DFT results

| compound | symmetry | system | method | result | observed |
|---|---|---|---|---|---|
| cubic Mg2Ge | - | germanium-site gallium, in the growth that favours it most | r2SCAN with HSE06 band edges | formation energy with Fermi level at valence band top (charge 0) 0.53 eV; formation energy with Fermi level at valence band top (charge -1) 0.55 eV | - |
| cubic CeMgNi4 | #216 | neutral vacancy on the magnesium sublattice, Mg-rich | r2SCAN | formation energy 0.7 eV | - |
| monoclinic Mg4W2O9 (001) | #15 | outermost layer Mg, subsurface 3 O, from the bulk band edges | r2SCAN+U | ionization potential 3.2 eV | - |
| γ-Ge3N4 | Fd-3m | Nd on Ge's site, site 8a at 0.12 0.12 0.12, in equilibrium with the phases into which the crystal would decompose | r2SCAN with HSE06 band edges | formation energy with Fermi level at valence band top (charge +2) 4.48 eV; formation energy with Fermi level at valence band top (charge -1) 6.30 eV | - |
| wurtz-stannite AgCd2GaS4 | - | - | r2SCAN | energy above hull 0.0 meV/atom; cohesive energy 3.18 eV/atom; density 4.69 g/cm³ | density 4.7557 g/cm³ (orthorhombic, X-ray density) |
| Ge0.756Cd0.244Te | #160 | disordered solid solution | r2SCAN+rVV10 | volume 27 Å³ per atom | - |
| marcasite-type CoAs2 (001) | - | outermost layer CoAs2, subsurface CoAs2 | r2SCAN | outer atoms move out from slab middle (Co) -0.26 Å; outer atoms move out from slab middle (As) -0.06 Å | - |
| Zn4InGaO7 | P63/mmc | (11-20) surface, ending in Zn4InGaO7 over Zn4InGaO7, from the bulk band edges | HSE06 | ionization potential 6.9 eV | - |